DFT results

PBEsol gives Ag diffusion along the coincidence interface of Ir(111) with O-terminated α-quartz SiO2(0001) (13:4 coincidence cell, rotation angle 13.9°, SiO2 strained by -0.4% and -0.4%) (remark: the same calculation in r2SCAN missed its lab check; an idealized interface) a migration energy of the substitutional silver–iridium vacancy complex along [-101] of 3.13 eV, a migration energy of the substitutional silver–iridium vacancy complex along [1-21] of 3.13 eV, an energy barrier for Ag interstitial or interstitialcy migration along [-101] of 1.20 eV and an energy barrier for Ag interstitial or interstitialcy migration along [1-21] of 1.20 eV.